## interstitial oxygen in a stack of amorphous Al2O3 sandwiched between W(110) electrodes, 1.5 Å from the terminating plane of the electrode at interface 2, density per area 8.8×10¹³ cm⁻²
hybrid DFT (HSE06) results
remark: one site in one model; not checked against measurements
formation energy at the electrode's Fermi level (against O2 molecules): -4.08 eV

## amorphous In-Ga-Zn oxide (In:Ga:Zn = 3:1:1), O atom (bonded to 4 In at 2.15 to 2.30 Å), defect-free, quenched sample 2
r2SCAN with semicore states results
remark: such values missed their lab check; a learned potential made the glass
quadrupole coupling C_Q of ¹⁷O: 3.63 MHz

## elementary step CH3NH2* + * → CH3NH* + H* on θ-CuAl2(001) with Al termination
rev-vdW-DF2 results
remark: this method missed its lab check
activation barrier from the adsorbed reactant: 0.90 eV
energy of the transition state relative to the gas-phase reactant: -0.22 eV

## MeCpH adsorbed on Ir(211), MeCpH: 1-methylcyclopentadiene
detailed balance with unit sticking on optB88-vdW//rev-vdW-DF2 results
remark: the same calculation in rev-vdW-DF2 missed its lab check on binding energies
log10 of the desorption rate constant in s⁻¹ (200 °C): -15.5
log10 of the desorption rate constant in s⁻¹ (300 °C): -9.6
log10 of the desorption rate constant in s⁻¹ (400 °C): -5.4

## amorphous Ta2O5 surface carrying 4.7 × 10¹⁴ OH/cm², band of the O-H stretch of OH bonded to Ta (3 modes per cell), cell covering 1.3 square nanometres
r2SCAN+rVV10 results
remark: not checked against measurements; one small patch, and a learned potential made the glass
infrared intensity (per cell, field normal to the surface): 180 km/mol

## bare (110) face of tungsten, reaction MoCp2H2 → MoH(C5H5)2* + H* (MoCp2H2 = bis(cyclopentadienyl)dihydridomolybdenum) at a full inhibitor layer of acetylacetone (enol) (bound by Hacac → C5H7O2* + ½ H2; 2.7 per nm²), less one molecule per cell,, 1.48 nm² supercell, gas pressure 10 Pa
transition-state theory on rev-vdW-DF2//r2SCAN+rVV10 results
remark: not checked against measurements; an unconfirmed saddle; assumes that the H is carried off; with estimated vibrations
log10 of the net rate per site in s⁻¹, ignoring competing reactions (150 °C): 4.2
log10 of the net rate per site in s⁻¹, ignoring competing reactions (250 °C): 4.2
log10 of the net rate per site in s⁻¹, ignoring competing reactions (350 °C): 4.1

## gaseous tetramethoxysilane (Si(OMe)4), C atom (bonded to 3 H and O; one of 4 alike), free molecule
r2SCAN+rVV10 results
bond length C-H: 1.09 Å
bond length C-O: 1.42 Å

## Σ3 [1-10](112) symmetric tilt grain boundary in NiAl of CsCl type, doped with O on an interstitial site, solute coverage of one atom per 0.80 nm²
RPBE results
remark: not checked against measurements
segregation energy from an interstitial site in bulk NiAl (negative if bound) (most stable site): -0.97 eV

## (10-10) surface of AlN with one NH2 group bonded to each outermost aluminum and one hydrogen atom to each outermost nitrogen, band of the N-H stretch of hydrogen-bonded NH bonded to three Al (one mode per cell) at the reacting site after the step N-H* + HfCl4 → N-HfCl3* + HCl, cell covering 0.9 square nanometres
HSE06-D3(BJ) results
remark: the product may have lower forms
mean length of the stretching bonds: 1.035 Å

## amorphous In-Ga-Zn oxide (In:Ga:Zn = 2:1:3), O atom (bonded to 3 In and 1 Zn; 2.83 Å from the defect) at an O vacancy (charge +2; the missing O was bonded to 2 In and 2 Zn; nearest metals Zn at 2.5 Å, Zn at 2.5 Å, In at 2.5 Å, In at 3.0 Å and Zn at 3.1 Å)
LAK on r2SCAN geometries results
remark: such values missed their lab check; a learned potential made the glass
quadrupole coupling C_Q of ¹⁷O: -2.65 MHz

## amorphous In-Ga-Zn oxide (In:Ga:Zn = 1:3:6), 13 O atoms (those within 4 Å of the defect) at an O vacancy holding one H (charge +1; as H on metal; the missing O was bonded to 1 Ga and 3 Zn; nearest metals Zn at 1.7 Å, Zn at 1.9 Å, Zn at 2.2 Å, Ga at 2.9 Å and Zn at 2.9 Å)
DFT (r2SCAN) results
remark: not checked against measurements; a learned potential made the glass; without the cell's charged background, about 0.2 eV higher per unit of positive charge
mean initial-state O 1s binding-energy shift (relative to the same atoms without the defect): 0.13 eV

## near-interfacial V_O defect with one H atom added, a-HfO2 on a-In2O3, in the amorphous HfO2, 0.0 Å away from interface 1
hybrid DFT (HSE06) results
remark: one site in one model; a lower structure may be missing; the passivant doesn't stay bonded at the defect; includes a wider rearrangement of the stack; its depth differs with its charge; not checked against measurements
binding energy (positive if bound) relative to a free H atom (Fermi level at the VBM of amorphous In2O3): 5.75 eV
binding energy (positive if bound) relative to a free H atom (Fermi level at mid-gap of amorphous In2O3): 4.73 eV
binding energy (positive if bound) relative to a free H atom (Fermi level at the CBM of amorphous In2O3): 3.71 eV

## perovskite SrHfO3 with 1 Ta for Hf and 1 N for O in 8 formula units, lowest arrangement found, stress-free, space group P1, pseudocubic axes a ≤ b ≤ c
r2SCAN+rVV10 results
remark: not checked against measurements; the cell is polar, so this may be a frozen ferroelectric's response; includes local shifts around the defects
ionic polarization from formal charges: 3.0 μC/cm²

## Cu3P (space group P-3m1), r2SCAN structure
LAK results
remark: the lattice has imaginary phonons at 295 K in one or more functionals
mean Fermi velocity: 6.97 ×10⁵ m/s

## the aqueous cleavage of the In-N bond of In(OH)2(H2O)-NH2 (a cluster model of InN) by OH⁻, 3 further explicit waters, etchant at 1 mol/L, hydrolysis
PBE0-D3(BJ)/SMD//B3LYP-D4 results
remark: this method missed its lab check; the change with temperature is unreliable; the metal has fewer neighbors than in many solids, so may react far more easily than its film; the metal may hold too few waters; ωB97M-V's barriers on metals are below measured ones
log10 of the Eyring rate per bond in s⁻¹ (80 °C, 1 mol/L of etchant): 9.3

## GaP (space group F-43m), As on P's site at the coherent twin boundary on (111), a rotation twin, charge 0, relative to its site in the bulk
HSE06 on r2SCAN geometries (VASP) results
remark: not checked against measurements
site energy (1.2 Å from the fault's middle towards the cation face, in hexagonal stacking): -0.008 eV
site energy (2.0 Å from the fault's middle towards the anion face, in cubic stacking): -0.001 eV

## amorphous As2Se3, reaction As-Se + H2O → As-OH + H-Se of one molecule with one As-Se bond, at one 2.43 Å bond picked as typical, with the attacked As bonded to 3 Se, and the leaving Se to 2 As at an angle of 98° to the bond
r2SCAN+rVV10 results
remark: not checked against measurements; a learned potential made the glass
energy of the molecule beside the bond before it reacts (relative to the free gas and the empty glass): -0.30 eV

## WBr5* + SiI3* → WBr4* + SiBrI3* on tetragonal WSi2(112) (Si termination)
harmonic transition-state theory on r2SCAN+rVV10//rev-vdW-DF2 results
remark: the same calculation in rev-vdW-DF2 missed its lab check on barriers; only an estimate, as no saddle converged
log10 of the forward rate constant in s⁻¹ (200 °C, per site at unit coverages): 0.8
log10 of the forward rate constant in s⁻¹ (300 °C, per site at unit coverages): 2.9
log10 of the forward rate constant in s⁻¹ (400 °C, per site at unit coverages): 4.4

## pyridine(ads) on the bare (110) facet of Mo, molecularly adsorbed at 0.89 per nm²
rev-vdW-DF2 results
remark: the same calculation in r2SCAN+rVV10 missed its lab check
adsorption energy (negative if bound): -2.86 eV

## gaseous Ge(CH2Ph)Cl3, name: (benzyl)trichlorogermane
ωB97X-D3(BJ) results
zero-point energy: 3.394 eV

## H2S on clean Si(100)-p(2×2) with buckled dimers, coverage 0.85 per nm², reacted: split into SH (on Si) and H (on Si), 1 S-H bond opened
RPBE-D3//r2SCAN+rVV10 results
remark: the same calculation in r2SCAN+rVV10 missed its lab check; other products may be lower
reactive adsorption energy from the gas (negative if exothermic): -2.05 eV

## fluorite-type CoSi2 (space group Fm-3m), Al on Si's site
DFT (PBEsol) results
remark: not checked against measurements
relaxation volume: 3.0 Å³
slope of the formation energy with tensile biaxial strain in the (001) plane: -29 meV/%
slope of the formation energy with tensile strain under uniaxial stress along [100]: -9 meV/%

## reaction Ni(NO)* → Ni* + NO* on Ni-terminated δ-Ni2Si(100) (axes b < a < c)
rev-vdW-DF2 results
remark: an earlier saddle may be higher
Ni-O distance in the transition state (breaking bond): 2.51 Å
magnitude of the transition state's imaginary frequency (rigid slab): 95 cm-1
net Bader charge on the adsorbate in the transition state: -0.35 e
zero-point correction to the forward barrier: -0.02 eV

## TiN(111), with a full layer of O in the places of the next N, and H on one O in three, C atom (in C4H12N, which has no bond to the surface; bonded to 3 H and C) of reacted BuNH2 (turned into C4H12N (with H from the slab, with no bond to the surface)), coverage 1.08 per nm²
r2SCAN on r2SCAN+rVV10 geometries results
remark: an idealized termination; other products may be lower; the hole is probably overscreened in this small cell; a charge-transfer final state, so the main line may lie higher
Bader charge of C (with the core hole, counting its charge): -1.16 e
adsorbate's gain of Bader electrons with the core hole (which overstates the charge transfer): 0.57